Calculated properties

(100) surface of molybdenum, initially bare, with 10.1 nitrogen atoms added per square nanometer, recoil ejection of N from the surface, one trajectory with 7.976 eV imparted along the outward normal to the topmost atom, N, held to the surface by 5 N-Mo bonds, 0.79 nm² surface cell at 0 K
functional: r²SCAN molecular dynamics
force on nitrogen directed back towards the surface at 93.42 fs: 0.20 eV/Å